First-principles data

Crystal	Space group	Theory	Largest magnitude of the magnetisation integrated over one Fe-centred atomic sphere [μ_B]	Largest magnitude of the magnetisation integrated over one O-centred atomic sphere [μ_B]
Cs2Rb4ZnFeO5	Cm	hybrid DFT (HSE06)	3.27	0.14